Calculated properties

- HfTi2Rh4In (space group C2/m): HSE06 (remark: doubtful: it includes the strain energy of another functional's geometry) enthalpy of mixing ΔH_mix from the R-3m end members Hf3Rh4In and Ti3Rh4In 29.02 meV per atom